{"formula": "iron aluminum silicide FeAl6Si2", "sg": "P-62m, hexagonal", "case": "gallium at the silicon position, 1/6 substitution", "xc": "HSE06 hybrid DFT", "remark": "doubtful: it includes the strain energy of another functional's geometry", "ΔE_sub [eV]": 0.1}
{"formula": "VNi2Al", "sg": "Fm-3m", "case": "Zn substituting for Al, 1 in 8", "xc": "HSE06 hybrid DFT", "remark": "doubtful: it includes the strain energy of another functional's geometry", "ΔE_sub [eV]": 1.1}
{"formula": "Ti2ZnN", "sg": "P63/mmc", "case": "Pb substituting for Ti, 1 in 16", "xc": "r2SCAN meta-GGA", "ΔE_sub [eV]": 3.4}
{"formula": "InAl2BP4", "sg": "R3m, rhombohedral", "case": "gallium at the aluminum position (site 1 of 2), 1/8 substitution", "xc": "vdW-DF-cx", "remark": "doubtful: it includes the strain energy of another functional's geometry", "ΔE_sub [eV]": 0.5}
{"formula": "hafnium zirconium titanium selenide HfZr2TiSe8", "sg": "P3m1, trigonal", "case": "scandium at the zirconium position (site 1 of 2), 1/8 substitution", "xc": "r2SCAN+rVV10", "ΔE_sub [eV]": 0.2}
{"formula": "europium iridium aluminum silicide EuIrAl4Si2", "sg": "P4/mmm, tetragonal", "case": "rhodium at the iridium position, 1/4 substitution", "xc": "HSE06 hybrid DFT", "remark": "doubtful: it includes the strain energy of another functional's geometry", "ΔE_sub [eV]": 0.1}
{"formula": "B1 InP", "case": "sulfur at the phosphorus position, 1/16 substitution", "xc": "DFT (PBEsol)", "ΔE_sub [eV]": -1.4}
{"formula": "indium gallium aluminum arsenide In3Ga2AlAs6", "sg": "P1, triclinic", "case": "silicon at the arsenic position (site 1 of 3), 1/18 substitution", "xc": "DFT-LDA", "remark": "doubtful: it includes the strain energy of another functional's geometry", "ΔE_sub [eV]": 1.4}
{"formula": "Mg-Ta-Pt compound Mg2TaPt3", "sg": "P4/mmm, tetragonal", "case": "cadmium at the magnesium position, 1/8 substitution", "xc": "HSE06 hybrid DFT", "ΔE_sub [eV]": 0.9}
{"formula": "MgZr4InC2", "sg": "P-6m2", "case": "Sn substituting for In, 1 in 4", "xc": "SevenNet-0 (machine-learned potential)", "ΔE_sub [eV]": -0.3}
{"formula": "CdSnP2 chalcopyrite", "case": "nickel at the tin position, 1/8 substitution", "xc": "HSE06 hybrid DFT", "ΔE_sub [eV]": 2.2}
{"formula": "Ruddlesden-Popper Ba2SnO4", "sg": "I4/mmm, tetragonal", "case": "lead at the tin position, 1/5 substitution", "xc": "HSE06 hybrid DFT", "ΔE_sub [eV]": 2.9}
{"formula": "zirconium platinum silicide ZrPtSi", "sg": "P63mc, hexagonal", "case": "iron at the platinum position, 1/12 substitution", "xc": "r2SCAN meta-GGA", "ΔE_sub [eV]": 1.7}
{"formula": "hafnium titanium carbide Hf5Ti2C7", "sg": "P-1, triclinic", "case": "boron at the carbon position (site 2 of 4), 1/14 substitution", "xc": "DFT (PBEsol)", "ΔE_sub [eV]": 1.2}
{"formula": "Ag3Cu2", "sg": "R-3m", "case": "Pt substituting for Ag (next to 12 Ag), 1 in 21", "xc": "r2SCAN meta-GGA", "ΔE_sub [eV]": -0.2}
{"formula": "titanium niobium silicide TiNbSi", "sg": "P31m, trigonal", "case": "molybdenum at the titanium position, 1/9 substitution", "xc": "HSE06 hybrid DFT", "ΔE_sub [eV]": 1.0}